First-principles data

CdAsP in I2_12_12_1 / derived from a search for surface states (r²SCAN) (remark: may differ on a face or cut of like energy) / semilocal E_g(surface)/E_g(bulk): 38 %